DFT-r2SCAN gives Pt3SrBa3 [#148] a mean Bader charge (Ba) of 1.13 e, a mean Bader charge (Sr) of 1.32 e and a mean Bader charge (Pt) of -1.57 e.
DFT-r2SCAN predicts that Y2Mg3Ni2 [Cmmm] has a mean Bader charge (Y) of 1.48 e, a mean Bader charge (Mg) of 0.14 e and a mean Bader charge (Ni) of -1.68 e.
DFT-r2SCAN predicts that PaCuS3 [#63] has a mean Bader charge (Cu) of 0.58 e, a mean Bader charge (Pa) of 2.29 e and a mean Bader charge (S) of -0.96 e.
DFT-r2SCAN gives HfN (hafnium nitride) [#194] a mean Bader charge (Hf) of 1.95 e and a mean Bader charge (N) of -1.95 e.
DFT-r2SCAN gives PtRhNi14 [#38] a mean Bader charge (Ni) of 0.06 e, a mean Bader charge (Rh) of -0.23 e and a mean Bader charge (Pt) of -0.63 e.
DFT-r2SCAN predicts that Al3Au4Zr [#166] has a mean Bader charge (Zr) of 1.72 e, a mean Bader charge (Au) of -1.77 e and a mean Bader charge (Al) of 1.79 e.
r2SCAN+rVV10 predicts that Cs2Mg(SCN)4·2H2O [#15] has a mean Bader charge (S) of 0.15 e.
r2SCAN+rVV10 predicts that La8Bi5Se [I-4] has a mean Bader charge (La) of 1.25 e, a mean Bader charge (Bi) of -1.69 e and a mean Bader charge (Se) of -1.54 e.
DFT-r2SCAN gives ZnTi3N [#63] a mean Bader charge (Ti) of 1.19 e, a mean Bader charge (Zn) of -1.59 e and a mean Bader charge (N) of -1.97 e.
DFT-r2SCAN gives GaAg [#166] a mean Bader charge (Ag) of -0.08 e and a mean Bader charge (Ga) of 0.08 e.
DFT-r2SCAN predicts that AuAg3La [#107] has a mean Bader charge (La) of 1.62 e, a mean Bader charge (Ag) of -0.22 e and a mean Bader charge (Au) of -0.96 e.
DFT-r2SCAN predicts that Al4CuPd3 [#146] has a mean Bader charge (Pd) of -2.03 e, a mean Bader charge (Cu) of -0.94 e and a mean Bader charge (Al) of 1.76 e.
DFT-r2SCAN predicts that Zn6RhMg12 [#148] has a mean Bader charge (Mg) of 1.32 e, a mean Bader charge (Rh) of -2.79 e and a mean Bader charge (Zn) of -2.18 e.
r2SCAN+rVV10 gives C9H17CoN6 [#2] a mean Bader charge (Co) of 1.14 e, a mean Bader charge (C) of 0.45 e, a mean Bader charge (N) of -1.27 e and a mean Bader charge (H) of 0.14 e.
DFT-r2SCAN gives Cr3V3B8 [#25] a mean Bader charge (V) of 1.27 e, a mean Bader charge (Cr) of 0.82 e and a mean Bader charge (B) of -0.78 e.
r2SCAN+rVV10 gives C14H12Br2HgN2O4 [#15] a mean Bader charge (N) of -1.33 e, a mean Bader charge (H) of 0.09 e, a mean Bader charge (Hg) of 0.78 e, a mean Bader charge (C) of 0.46 e, a mean Bader charge (O) of -1.18 e and a mean Bader charge (Br) of -0.47 e.
r2SCAN+U gives Ta10NiBa4O30 [#5] a mean Bader charge (Ba) of 1.65 e, a mean Bader charge (Ni) of 1.36 e, a mean Bader charge (Ta) of 3.06 e and a mean Bader charge (O) of -1.29 e.
DFT-r2SCAN predicts that Cu4YLa3 [#123] has a mean Bader charge (La) of 1.19 e, a mean Bader charge (Y) of 1.52 e and a mean Bader charge (Cu) of -1.27 e.
DFT-r2SCAN gives Cu2Pd4MnTe [#166] a mean Bader charge (Mn) of 0.94 e, a mean Bader charge (Pd) of -0.37 e, a mean Bader charge (Cu) of 0.19 e and a mean Bader charge (Te) of 0.19 e.
DFT-r2SCAN gives Ga2In5Hf4 [#10] a mean Bader charge (Hf) of 1.07 e, a mean Bader charge (In) of -0.51 e and a mean Bader charge (Ga) of -0.87 e.
DFT-r2SCAN gives Ru2Ca3Ge7 [#65] a mean Bader charge (Ca) of 1.38 e, a mean Bader charge (Ru) of -0.83 e and a mean Bader charge (Ge) of -0.36 e.
DFT-r2SCAN predicts that PdLa4Ge3 [#25] has a mean Bader charge (La) of 1.32 e, a mean Bader charge (Pd) of -1.38 e and a mean Bader charge (Ge) of -1.31 e.
r2SCAN+rVV10 gives Sn2In2S5 [#12] a mean Bader charge (In) of 1.36 e, a mean Bader charge (Sn) of 1.01 e and a mean Bader charge (S) of -0.95 e.
DFT-r2SCAN predicts that Pd5Se2 [C2/c] has a mean Bader charge (Pd) of 0.06 e and a mean Bader charge (Se) of -0.15 e.
r2SCAN+rVV10 gives Y3Se [R-3m] a mean Bader charge (Se) of -1.56 e.
DFT-r2SCAN predicts that Zn6Co6Hf [#71] has a mean Bader charge (Hf) of 1.67 e, a mean Bader charge (Co) of -0.25 e and a mean Bader charge (Zn) of -0.03 e.
DFT-r2SCAN predicts that AlFeMnCr [#160] has a mean Bader charge (Cr) of 0.24 e, a mean Bader charge (Mn) of -0.41 e, a mean Bader charge (Fe) of -0.91 e and a mean Bader charge (Al) of 1.08 e.
DFT-r2SCAN gives V2FeSe4 [#12] a mean Bader charge (Fe) of 1.02 e, a mean Bader charge (V) of 1.34 e and a mean Bader charge (Se) of -0.92 e.
DFT-r2SCAN gives InLa [#51] a mean Bader charge (La) of 1.13 e and a mean Bader charge (In) of -1.13 e.
DFT-r2SCAN gives SnEuF7 [#14] a mean Bader charge (Eu) of 2.39 e, a mean Bader charge (Sn) of 2.88 e and a mean Bader charge (F) of -0.75 e.
DFT-r2SCAN predicts that SnSr2F8 [#8] has a mean Bader charge (Sr) of 1.75 e, a mean Bader charge (Sn) of 2.85 e and a mean Bader charge (F) of -0.79 e.
r2SCAN+U+rVV10 gives CrF3·2H2O [#14] a mean Bader charge (Cr) of 2.05 e, a mean Bader charge (O) of -1.24 e, a mean Bader charge (H) of 0.66 e and a mean Bader charge (F) of -0.74 e.